r2SCAN ΔSCF on r2SCAN+rVV10 geometries predicts that a surface Ni atom (bonded to H and 4 Si, and to Si of the adsorbate; 0.1 Å above the adsorbate-free surface's top heavy atom) beside reacted SiH3 (split into SiH2 (on Ni and Si) and H (on Si)) on clean NiSi(010) (Pnma setting, b the shortest axis) (at a coverage of 0.89/nm²) (remark: its lab check passed, but had no case like this; the thin slab distorts; the surface is metastable, as it has a lower form; other products may be lower) has a Ni 2p3/2 core-level shift with respect to the substrate line of -0.71 eV, a Ni 2p3/2 core-level shift excluding final-state screening, relative to the same line of the substrate of -0.66 eV and a ΔBE_final(Ni 2p3/2) vs. substrate peak of -0.05 eV.